Calculated properties

VIr8Ni2 intermetallic (C2/m) by PBEsol => min. optical phonon freq. at Γ (imag. as negative) 104.1 cm-1
Rb2PdO2 (Cmc21), K substituting for Rb (4-fold site), 1 in 12 by PBEsol => substitution energy E_sub -0.2 eV
Ti3NbC2N2 (R3m), substitutional silicon impurity at the carbon site (next to 6 Ti), sublattice concentration 1/8 by r²SCAN+D3(BJ)-ATM+SOC => electronic DOS in a window of about ±0.4 eV centered on the Fermi energy 0.366 states/eV per atom
Ta8Ni intermetallic (I4/mmm) by optPBE-vdW => electronic DOS in a window of about ±0.2 eV centered on the Fermi energy 0.880 states/eV per atom
strontium titanium tin oxide Sr3Ti2SnO9 (P-3m1), neutral oxygen monovacancy (next to 2 Ti), 30-atom host supercell by r2SCAN => total spin moment per cell 1.92 μB, maximum site-projected spin moment 0.262 μB
zirconium tin selenide ZrSn3Se8 (P-1), substitutional indium impurity at the tin site (site 1 of 2), sublattice concentration 1/6 by r2SCAN => theoretical HOMO-LUMO gap 0.000 eV
BaRh2Sb (R-3m), Pb substituting for Sb, 1 in 8 by PBEsol => substitution energy E_sub 1.3 eV
hafnium tin platinum selenide HfSn2PtSe8 (Cm), 2D form, thickness 1 layer by PET-OMAD-S+D3(BJ) (machine-learned potential) => energy of cleavage 0.6 J m⁻²
scandium hafnium germanide ScHfGe4 (Amm2), (010) face, thickness t = 5.7 Å by r²SCAN+SOC (remark: doubtful: it includes the strain energy of another functional's geometry) => surface formation energy 1.7 J m⁻²
BaTiAs2O8 (C2/m), substitutional silicon impurity at the arsenic site, sublattice concentration 1/8 by PBEsol (remark: doubtful: two programs disagree under PBEsol) => substitution energy E_sub -2.4 eV
hafnium molybdenum oxide HfMoO4 (Cmmm), (100) face, thickness t = 13.4 Å by r2SCAN => electronic DOS in a window of about ±0.2 eV centered on the Fermi energy 0.297 states/eV per atom, spin polarization around the Fermi energy 100 %, maximum site-projected spin moment 1.346 μB
PdSe2 (palladium diselenide) (Pa-3), substitutional carbon impurity at the selenium site, sublattice concentration 1/16 by PBEsol => electronic DOS in a window of about ±0.4 eV centered on the Fermi energy 0.530 states/eV per atom